Formula & Space group & Theory & Minimum optical phonon frequency ω$_{min}$ at the Γ point (imaginary modes negative) [1/cm] \\
\hline
Ga6P2As3Sb & P-4m2 & r²SCAN & 50.96 \\